DFT results

Compound  Symmetry  Theory  Onset of direct absorption at 1 per μm [eV]  Calculated onset above band gap [eV]  Onset of direct absorption at 10 per μm [eV]  Direct absorption at 589 nm [per μm]  Efficiency of an ideal solar cell 0.5 μm thick by direct absorption [%]
(NH4)2Zn2P6O18·8H2O  No. 2  r²SCAN+rVV10 shifted to the HSE06 gap  7.83  0.84  8.87  0.00  0.0
Rb2ReI2Cl4  No. 12  r²SCAN+rVV10 shifted to the HSE06 gap  2.94  0.11  2.98  0.00  4.4
P2TeO7  P-1  r²SCAN shifted to the HSE06 gap  5.63  0.12  5.97  0.00  0.0
KNaMn2Cl6  No. 15  r²SCAN+U+rVV10 shifted to the HSE06 gap  5.64  0.09  6.10  0.00  0.0
LaMnSbO6  No. 149  r²SCAN+U shifted to the HSE06 gap  4.37  0.09  4.49  0.00  0.0
C11H12O7S  No. 11  r²SCAN+rVV10 shifted to the HSE06 gap  4.71  0.22  4.87  0.00  0.0
Y2ScSbO7  No. 74  r²SCAN shifted to the HSE06 gap  5.24  0.50  6.07  0.00  0.0
NaCd(BF4)F2  No. 5  r²SCAN shifted to the HSE06 gap  7.22  0.90  7.66  0.00  0.0